| Formula | Symmetry | System | Functional | Remark | Result |
|---|---|---|---|---|---|
| wurtzite gallium(III) nitride | P63mc, no. 186 | B_Ga-Fe_Ga, in its lowest form at each charge | r2SCAN | not checked against measurements | V_rel (q = +1, EF = VBM) -7.8 Å^3; defect relaxation volume in charge state +1 at EF = E_CBM -2.1 Å^3; slope of defect formation energy vs. (001) biaxial tensile strain, charge state +1, Fermi level at VBM 90 meV/%; strain derivative of the defect formation energy for uniaxial stress along [100] (tensile strain positive), charge state +1, EF at the VBM, minimum over defect orientations -10 meV/%; max. dE_f/dε over orientations (uniaxial stress ∥ [100], tensile ε > 0, q = +1, EF = E_VBM) 81 meV/% |
| a-InGaZnO4 (low density, 4.75 g/cc) | - | Zn atom (bonded to 4 O; 2.66 Å from the defect) at interstitial H (charge -1; as a hydroxyl; nearest metals In at 2.5 Å, Zn at 2.7 Å, Zn at 2.7 Å, In at 3.6 Å and Ga at 3.6 Å) | r2SCAN | such values missed their lab check; a learned potential made the glass; metals trap two of the electrons, and in HSE06 such forms are almost never as stable as charge +1 | ⁶⁷Zn C_Q 12.5 MHz; electric-field-gradient (EFG) asymmetry η 0.21 |
| monoclinic HfO2 | P21/c | Ca on Hf's site next to interstitial Cu, charge +2, spin 1/2, about C1 symmetry, nucleus: O with 3 Hf at 2.02 to 2.11 Å, 4.91 Å from the atom with the most spin | HSE06 | - | site-projected net spin of p character (PAW sphere) 0.017 electrons |
| amorphous InGaZnO_x (In/Ga/Zn molar ratio 2/1/3) | - | In atom (bonded to 5 O; 3.53 Å from the defect) at an O vacancy (charge 0; the missing O was bonded to 1 Ga and 2 Zn; nearest metals Ga at 1.4 Å, Zn at 1.5 Å, Zn at 2.1 Å, Zn at 3.1 Å and In at 3.5 Å) | r2SCAN | not checked against measurements; a learned potential made the glass; with the core hole its sign may differ | initial-state In 1s binding energy relative to the average for indium in the defect-free film 0.05 eV; initial-state indium 1s core-electron binding energy minus that of the same atom without the defect -0.02 eV |